Simulation summary

r²SCAN-D4//ωB97X-D3(BJ) predicts that the gas-phase dissociation NS → N + S (remark: not checked against measurements) has a bond dissociation energy at 0 K of 4.82 eV.
RPBE//r²SCAN+rVV10 predicts that the GaN(0001) surface with 3/4 ML OH and 1/4 ML H2O atop Ga, after substitution of F for 2.9 OH per nm² (periodic surface cell, 1.05 nm² in area) (remark: the polar slab has an unscreened field; the starting surface has a lower form) has a shift of the vacuum level from the unmodified surface (against the potential deep in the slab) of 0.42 eV.
r2SCAN gives a Ga atom (bonded to 5 O; 3.93 Å from the defect) at an O vacancy holding one H (charge +1; as H on metal; the missing O was bonded to 2 In and 2 Zn; nearest metals In at 2.0 Å, Zn at 2.2 Å, Zn at 2.2 Å, In at 2.6 Å and Zn at 3.2 Å) in amorphous InGaZnO4 (a-InGaZnO4) (remark: such values missed their lab check; a learned potential made the glass) a quadrupole coupling C_Q of ⁷¹Ga of 16.2 MHz and a field-gradient asymmetry η of 0.46.
HSE06 predicts that interstitial H next to interstitial O in hexagonal La2O3 (P-3m1) (charge 0, spin 1/2, about Cs symmetry, nucleus: H with 1 O at 1.00 Å and 3 La at 2.70 to 2.81 Å, part of the defect, 3.08 Å from the atom with the most spin) (remark: this charge is never the stable one) has a principal ¹H hyperfine value (smallest in size) of 19.1 MHz, a principal ¹H hyperfine value (middle in size) of -21.0 MHz and a principal ¹H hyperfine value (largest in size) of -25.1 MHz.
LAK + Landauer transport predicts that the CsCl-type NiAl(110) / about 10 Å of melt-quenched W2N / CsCl-type NiAl(110) junction (minimum-energy sample out of 3 small ones, bottom layer first, close-packed directions ∥) (remark: the same calculation in r2SCAN missed its lab check on sharp joins of pure metals; a learned potential made the glass; the film has reacted with the leads) has a specific resistance of 3.06 fΩ m², a mean electron reflection probability of 75.8 % and a Landauer conductance per area of 0.2475 ×10¹⁵ S/m².
r²SCAN+rVV10//rev-vdW-DF2 predicts that an adlayer of CO on the Si-terminated (10-12) surface of NbSi2 (slab area 1.53 × 10⁻¹⁴ cm² per cell) (remark: not checked against measurements; the surface itself rearranges; at best metastable in rev-vdW-DF2; a forced packing, past saturation) has a mean adsorption energy per adsorbate (negative if bound) (13.7 per nm²) of -0.64 eV.
r2SCAN predicts that Ti substituting for Si at the coincidence interface of Si-terminated CoSi2(111) with Ta-terminated WC-type TaN(0001) (substituting for Si 2.4 Å from the interface plane, one solute atom per 0.86 nm², matched at 7:12 surface cells, rotated by 10.9°, TaN strained by -2.2% and -2.2%) (remark: not checked against measurements; an idealized interface, with no sites tried inside the TaN) has a segregation energy from a substitutional site in bulk CoSi2 (negative if bound) of -0.58 eV.
rev-vdW-DF2 predicts that transfer of the cyclic CCHCHCHCH ligand from adsorbed Mo(cyclo[CCHCHCHCH])(CO)2(NO) to the Mo(321) surface, giving Mo(CO)2(NO)* and cyclo[CCHCHCHCH]* (remark: this method missed its lab check; the path may rise further; the barrier may be far too high, as the path may not begin at the reactant's lowest pose; only an estimate, as no saddle converged) has an activation barrier from the adsorbed reactant of 1.96 eV.
HSE06 gives Hf on Si's site in alpha-Si3N4 (P31c) (on the 6c site with 4 N neighbours at a mean 1.74 Å) (remark: a further charge may be stable; the carriers may be the host's own; a charge may not be stable) a lowest stable charge of -4 e.
ωB97M-V//ωB97X-D3(BJ) gives gaseous SbH2 (name: antimony dihydride) a Sb 5p share of the orbital emptied by vertical ionization of 99 % and a root-mean-square radius of the orbital emptied by vertical ionization of 1.6 Å.
r²SCAN on r²SCAN+rVV10 geometries gives an N atom (bonded to 2 H and Si) of gaseous aminotrimethylsilane (SiMe3(NH2)) (isolated-molecule calculation) a Bader charge of N (ground state) of -1.60 e and a Bader charge of N (with the core hole, counting its charge) of -1.40 e.
r2SCAN predicts that fcc Cu(111) capped by fcc Al(111) (bottom-up sequence, lattice matching 9:7 (surface cells), largest strain 0.7%, in-plane rotation of close-packed rows 19° per successive crystal) (remark: this method missed its lab check; an idealized interface) has a work of adhesion (between the lower Cu and the upper Al) of 2.55 J/m².
rev-vdW-DF2 predicts that Zr(NEtMe)4 adsorbed on bare Cu(111) (intact molecule, surface coverage 0.67 nm^-2) (remark: the same calculation in r2SCAN+rVV10 missed its lab check) has an adsorption energy (negative if bound) of -1.51 eV.
B3LYP-D4/C-PCM gives the first intermediate in the cleavage of the Si–O bond of the SiO2 cluster model Si(OH)3-OSiH3 by H2F3⁻ in water (3 further explicit waters, etchant at 1 mol/L, associative path; at this point: adduct) a Si-O distance (bond to the leaving group) of 1.655 Å, a Si-F distance (new bond) of 1.719 Å and an angle between the new bond and the bond to the leaving group of 93 degrees.
RPBE//r²SCAN+rVV10 gives the reaction O-Sn(NMe2)3* + H → O-Sn(NMe2)2* + HNMe2 (ligand's removal by a hydrogen atom; following O-H* + Sn(NMe2)4 → O-Sn(NMe2)3* + HNMe2; the grafted Sn is bonded to one O of the surface) on α-cristobalite SiO2(101) with 4.9 single silanols per nm² (1.63 nm² cell) (remark: not checked against measurements) a reaction energy (from the separated reactants to the separated products) of -2.49 eV, a reaction energy (from the separated reactants to the separated products, at the best site found) of -2.72 eV, a reaction energy (from the separated reactants to the adsorbed products, before desorption) of -2.49 eV and a desorption energy of the gaseous product of 0.00 eV.
r²SCAN-D4//ωB97X-D3(BJ) predicts that the gas-phase dissociative electron attachment e⁻ + CpH → C5H5 (SMILES [C]1=CCC=C1) + H⁻ (parent molecule: cyclopentadiene) (remark: not checked against measurements) has a thermochemical threshold energy at 0 K of 4.03 eV.
PBE0-D3(BJ) gives gaseous Ta(CF3)Cl4 a dipole moment of 2.05 D, a HOMO energy of -8.98 eV, a calculated HOMO-LUMO gap of 5.34 eV, a zero-point energy of 49.6 kJ/mol, a standard entropy at 298 K of 466 J/(mol K) and a harmonic wavenumber of the strongest infrared band of 1177 cm-1.
ωB97M-V//ωB97X-D3(BJ) predicts that the gas-phase dissociation Mo(MeCp)(NO)⁻ → Mo(MeCp) + NO⁻ (remark: not checked against measurements) has a dissociation energy at 0 K of 4.38 eV.
HSE06 gives the point defect Sr_Ta in B-Ta2O5 a highest stable charge of 3 e and a lowest stable charge of -3 e.
LAK on r²SCAN geometries gives an O atom (bonded to 3 In and 1 Zn; 3.46 Å from the defect) at an O vacancy holding two H (charge +2; as one H on metal and a hydroxyl; the missing O was bonded to 1 In, 1 Ga and 1 Zn; nearest metals Zn at 1.7 Å, Ga at 2.0 Å, In at 2.8 Å, Zn at 3.3 Å and Zn at 3.3 Å) in amorphous phase of In-Ga-Zn-O with 5:1:6 cation stoichiometry (remark: such values missed their lab check; a learned potential made the glass; the sign means little, as η is near 1) a quadrupole coupling C_Q of ¹⁷O of 1.82 MHz.
ωB97M-V/SMD//B3LYP-D4 gives the breaking of the Ge-H bond by aqueous OH⁻ in germanium modeled as the cluster Ge(GeH3)2(OH)-H (3 added explicit waters, c(etchant) = 1 mol/L, along the associative path) (remark: this method missed its lab check) an electronic energy of the reactant complex relative to the separated reactants of -49.5 kJ/mol, an electronic energy of the first transition state relative to the separated reactants (Ge-O forms and H transfer) of -18.0 kJ/mol, an electronic energy of the first intermediate relative to the separated reactants (adduct) of -35.6 kJ/mol, an electronic energy of the second intermediate relative to the separated reactants (with the bond broken and a new group on the center) of 27.6 kJ/mol, an electronic energy of the third transition state relative to the separated reactants (H transfer) of 36.2 kJ/mol and an electronic energy of the product complex relative to the separated reactants of -38.2 kJ/mol.
r²SCAN molecular dynamics gives the recoil ejection of SiCl3 from the surface of (100)-oriented Si (2×1 reconstruction, starting termination of one H per dimer atom, subsequent HCl uptake of 5.1 nm⁻²) (single 4.402 eV recoil event, entire SiCl3 fragment knocked perpendicularly away from the surface, initially held by 1 Si–Si bond with its Si atom 1.07 Å lower than the highest atom, lateral cell area 1.18 nm², 0 K) a rise of the SiCl3 (at 20.59 fs) of 0.5 Å, a rise of the SiCl3 (at 44.79 fs) of 1.02 Å, a rise of the SiCl3 (at 73.39 fs) of 1.52 Å, a rise of the SiCl3 (at 112.99 fs) of 2.01 Å and a rise of the SiCl3 (at 194.39 fs) of 2.51 Å.
PBEsol gives wurtzite AlN doped with 25% Yb on the cation sites (zero stress, single Al36Yb12N48 SQS, monodomain state) (remark: the same calculation in r2SCAN+rVV10 missed its lab check) a piezoelectric constant d33 of 15.1 pm/V, a piezoelectric constant d31 of -6.1 pm/V, a piezoelectric constant d15 of -4.0 pm/V and a piezoelectric constant d33,f of a clamped film (along c) of 8.80 pm/V.
B2GP-PLYP-D3(BJ)//ωB97X-D3(BJ) predicts that the gas-phase ion-pair formation e⁻ + PdMe2 → PdMe⁺ + CH3⁻ + e⁻ (remark: not checked against measurements) has a thermochemical threshold energy at 0 K of 10.17 eV.
r²SCAN+rVV10 with PBEsol's Born charges and ε∞ predicts that SrTiO3 perovskite with 2 H_i and 1 V_Sr per 4 f.u. (minimum-energy arrangement among those tried, cell and ions relaxed to zero stress, Cm, pseudocubic directions a ≤ b ≤ c, single-domain state, fixed cell, 0 K) (remark: this method missed its lab check; functionals disagree over twofold along one direction; the cell is polar, so this may be a frozen ferroelectric's response; omits the quantum motion that keeps real SrTiO3 non-polar) has a lowest principal static permittivity of 28.1, a middle principal static permittivity of 30.3 and a highest principal static permittivity of 112.
B2GP-PLYP-D3(BJ)//ωB97X-D3(BJ) gives gas-phase Ni(NH2)2 fragmentation yielding Ni(NH2) and NH2 (remark: not checked against measurements; spin-contaminated; an electronic state is unsure) a bond dissociation energy at 0 K of 3.80 eV.
r²SCAN on r²SCAN+rVV10 geometries gives substitutional N_O defect at the (010) 180° domain wall of Pca2_1 Hf0.5Zr0.5O2 (opposite sign of tetragonal distortion in the two domains, no polar-layer offset, local Pbca structure, cations layered along [001], defect of charge -1 at fractional coordinates (0.25, 0.25, 0.25) of the paraelectric parent, 4-coordinated oxygen site, wall area 53 Å² per defect, oxygen crosses the cation plane as the wall moves) (remark: not checked against measurements; uncorrected for its images' field, which can attract the wall) a barrier for the wall to step through the defect (easier direction) of 0.793 eV, a barrier for the wall to step through the defect (harder direction) of 0.796 eV, a highest overall climb for the wall to pass the defect (easier direction) of 0.864 eV and a highest overall climb for the wall to pass the defect (harder direction) of 0.875 eV.
optB88-vdW//rev-vdW-DF2 gives the loss of one H atom from adsorbed CH2CH(CH2)O to the Ir(111) surface, leaving CH2CH(CH)O* and H* (remark: not checked against measurements) a reaction energy (each species adsorbed separately) of 0.52 eV.
RPBE gives a single Ru adatom at a B step (with a triangular microfacet), with Mg in every third site of its edge, of Ru(0001) (remark: the adatom is metastable, as it's lower once it enters or rearranges the surface; functionals disagree on its spin; the added element's arrangement is assumed) an energy at the step's foot relative to the terrace of -0.460 eV.
r²SCAN + T-matrix and Boltzmann transport gives W on Ga's site in zinc-blende GaP (F-43m) (charge +1, 2 unpaired electrons, no free-carrier scattering) (remark: this method missed its lab check on dopants that give free carriers; the defect's scattering is probably a little low; leaves out scattering by the defect's spin or reorientation) a lattice thermal conductivity at 300 K (1e17 defects/cm³) of 103 W/(m K), a lattice thermal conductivity at 300 K (1e18 defects/cm³) of 98.5 W/(m K), a lattice thermal conductivity at 300 K (1e19 defects/cm³) of 74.1 W/(m K), a lattice thermal conductivity at 300 K (1e20 defects/cm³) of 36.5 W/(m K) and a lattice thermal conductivity at 300 K (1e21 defects/cm³) of 14.4 W/(m K).
PBEsol on HSE06 geometries gives the point defect V_N in AlN (charge -2, spin 1/2, about Cs symmetry, nucleus: Al with 3 N at 1.93 to 1.96 Å, 2.74 Å from the atom with the most spin) a quadrupole coupling eQVzz/h of ²⁷Al of -7.93 MHz and a net spin on the atom (in its Voronoi cell) of 0.062 electrons.
LDA predicts that t-phase ZrO2 (space group P42/nmc) with 6.25 cation% Ti (0% biaxial strain relative to the polar phase's (001) plane, lowest-energy orientation for this phase, one Zr30Ti2O64 SQS cell) (remark: not checked against measurements) has a mean optical permittivity of 5.62.